reaction Ta((CH3)3CN)(N(CH3)2)N* → Ta((CH3)3CN)(N(CH3)2)* + N* on N-terminated ε-TaN(10-11) by rev-vdW-DF2 (remark: this method puts whole depositions too far uphill) → surface reaction energy ΔE, each adsorbate in its own cell 0.65 eV
loss of one H from BHOC(CF₃)(CHC(CF₃)(O))* to form BOC(CF₃)(CHC(CF₃)(O))* and H* on iridium (211) by r2SCAN+rVV10//rev-vdW-DF2 (remark: not checked against measurements) → surface reaction energy ΔE, each adsorbate in its own cell -1.31 eV